hydroxylated α-Al2O3(0001), with 15.3 bridging OH per nm², O atom (in CH3AlClO3; bonded to O and C; accepting an H bond from O) of the adsorbed product of the step O-AlMeCl* + O3 → O-AlCl(CH2-OOOH)* (earlier: AlMe2Cl monomer binds at O-H and loses Me as CH4), coverage 0.73 per nm²
functional: HSE06 ΔSCF on r²SCAN+rVV10 geometries
remark: not checked against measurements; the product may have lower forms
O 1s binding energy shift relative to O bonded to O in gas-phase O₃: -4.15 eV